DFT results

Within rev-vdW-DF2, the formation of Hf(N(CH₃)₂)2* and N(CH₃)₂* from Hf(N(CH₃)₂)3* on the HfN(100) slab with both Hf and N in the terminating layer is found to have a d(Hf–N) at the transition state for the bond being cleaved of 3.33 angstrom, an imaginary frequency of the transition state (magnitude, rigid slab) of 137 1/cm, a net adsorbate charge at the transition state from Bader analysis of -0.69 e and a ZPE correction to the forward barrier of -0.02 eV.